First-principles data

We ran PBEsol on Mg$_5$ZnS$_2$Te$_4$ (space group P3m1) (remark: without LO-TO splitting) and found that its highest-frequency Γ mode without LO–TO splitting is 367 cm-1. We ran HSE06 on Ag$_2$Cd$_2$In$_2$TeSe$_5$ (space group P1) (on the lattice of Ag2Zn2In2TeSe5) (remark: doubtful: this method may have relaxed the cell to another structure than the given one) and found that its computed E$_g$ (direct) is 0.875 eV. We ran HSE06 on Ca$_3$ZnN$_2$O (space group P4/mmm) and found that its ΔE$_f$ is -1.35 eV/atom. When CrCoPd$_2$ (space group P4/mmm) is calculated with MACE-MPA-0 (machine-learned potential), the ΔE$_f$ is 0.07 eV/atom. When ScFeB2O6 (space group R-3) is calculated with PBEsol (remark: not the ground state; without LO-TO splitting), the highest-frequency Γ mode without LO–TO splitting is 1205 cm-1. We ran HSE06 on GaAl$_4$N$_2$P$_3$ (space group I$\bar{4}$m2) (+1.6% biaxial strain in the (001) plane) and found that its cell volume per atom is 15.9 Å3/atom. We ran PBEsol on Ta$_2$V$_2$CN$_3$ (space group P3m1) and found that its electrical resistivity at 300 K is 25.9 μΩ·cm. We ran r2SCAN on ScAgCuIn (space group F$\bar{4}$3m) (+2% biaxial strain in the (001) plane) and found that its electronic DOS in a window of about ±0.2 eV centered on the Fermi energy is 0.361 states/eV per atom, its average v$_F$ is 6.174 10⁵ m/s, its strain-induced change in total energy is 3.966 meV per atom and its mean biaxial stress (tension positive) is 1.640 GPa. When Ba2PbF6 (space group Immm) (+1.6% biaxial strain in the (010) plane, other dimensions held) is calculated with optB88-vdW, the min. optical phonon freq. at Γ (imag. as negative) is 56.56 cm-1. When Nb4MoWC2N4 (space group Cm) is calculated with PET-MAD-S 1.6 (machine-learned potential), the shear modulus (VRH average) is 182.4 GPa, the VRH-averaged elastic modulus E is 444.7 GPa, the largest normal-mode wavenumber at the simulation cell's Brillouin-zone center is 683.0 cm-1, the excess enthalpy over a mechanical mixture of Amm2 Nb$_2$WCN$_2$ and Amm2 Nb$_2$MoCN$_2$ is 1.191 meV per atom, the isotropic Poisson ratio (VRH) is 0.219 and the longitudinal wave velocity of the polycrystalline aggregate is 7.365 km/s. We ran r2SCAN on HfPtGe$_2$ (space group P4/nmm) (on the lattice of HfCoGe2) and found that its electronic DOS in a window of about ±0.2 eV centered on the Fermi energy is 0.386 states/eV per atom. When InAl$_3$S$_4$ (space group P6$_3$mc) is calculated with DD-RSH-CAM, the computed VBM–CBM gap is 2.48 eV.